B1 AlN, Al self-interstitial by r²SCAN with HSE06 band edges (remark: further charges may be stable) → trap level E$_t$ − E$_v$ (-1/-2) 5.94 eV, trap depth E$_c$ − E$_t$ (-1/-2) 0.11 eV
OsK$_2$Cs$_3$O$_6$ in C2/m, monoclinic, 189Os Mössbauer spectroscopy by r²SCAN → electric quadrupole interaction parameter eQV_zz for osmium 16.75 mm/s, electric field gradient (EFG) V$_{zz}$ at osmium nuclei 23.5 ×10²¹ V/m², η$_Q$(Os) 0.77